DFT results

1. the reaction CH3CH(CH3)OH* → CH3CH(CH2)OH* + H* on Ru(0001): r2SCAN+rVV10//rev-vdW-DF2 (remark: the same calculation in rev-vdW-DF2 missed its lab check) activation energy (Ea) relative to the adsorbed reactant state 0.57 eV, apparent activation energy relative to the gas-phase reactant -0.54 eV
2. CH2NH(ads) → CH2N(ads) + H(ads) on the Mo(111) surface: rev-vdW-DF2 (remark: this method missed its lab check) activation energy (Ea) relative to the adsorbed reactant state 1.08 eV, apparent activation energy relative to the gas-phase reactant -1.31 eV
3. reaction Rh(chd)* → Rh* + chd* on Rh(111), chd: 1,3-cyclohexadiene: rev-vdW-DF2 (remark: this method missed its lab check; DFT didn't follow the whole path) activation energy (Ea) relative to the adsorbed reactant state 0.70 eV